According to B2GP-PLYP-D3(BJ)//ωB97X-D3(BJ), the gas-phase dissociative electron attachment e⁻ + MoCpH2 → MoH2⁻ + Cp (remark: not checked against measurements) has an E_th (thermochemical, 0 K) of 2.71 eV. According to PBE0-D3(BJ)//ωB97X-D3(BJ), the gas-phase dissociative electron attachment e⁻ + tBu-dad → (CH3)3CNCHCHN + tBu⁻ (parent molecule: 1,4-di-tert-butyl-1,4-diazabutadiene) (remark: not checked against measurements) has an E_th (thermochemical, 0 K) of 3.24 eV. At the r²SCAN-D4//ωB97X-D3(BJ) level, the gas-phase dissociative electron attachment e⁻ + SiF3(NHMe) → SiF2(NHMe)⁻ + F (remark: not checked against measurements) shows an E_th (thermochemical, 0 K) of 5.34 eV. According to B2GP-PLYP-D3(BJ)//ωB97X-D3(BJ), the gas-phase ion-pair formation e⁻ + InH3(NMe3) → InH3⁻ + NMe3⁺ + e⁻ (remark: not checked against measurements) has an E_th (thermochemical, 0 K) of 8.22 eV.